crystal; symmetry; system; functional; remark; result
Mg3As2 (magnesium arsenide); Ia-3; Li(Mg); DD-RSH-CAM; further charges may be stable; "ε(1+/0) − Ev 0.04 eV; donor ionization energy (1+/0) 2.28 eV; acceptor ionization energy (0/1-) 0.22 eV; Ec − ε(0/1-) 2.10 eV"
NbS4 (niobium sulfide); C2/c; As(S), site 8f at 0.25 0.44 0.56; HSE06 hybrid DFT; -; "acceptor ionization energy (0/1-) 0.77 eV; Ec − ε(0/1-) 0.84 eV"
Sc3GaTe6 (scandium gallium telluride); Cmc2_1; Co(Sc), site 8b at 0.18 0.4 0.11; r²SCAN+rVV10 with HSE06 band edges; -; "acceptor ionization energy (0/1-) 0.11 eV; Ec − ε(0/1-) 0.95 eV"
wurtzite GaN; P63mc; Ca on Ga's site next to Mn on Ga's site; r2SCAN meta-GGA; -; "ε(1+/0) − Ev 0.79 eV; acceptor ionization energy (0/1-) 1.28 eV; ε(1-/2-) − Ev 2.21 eV"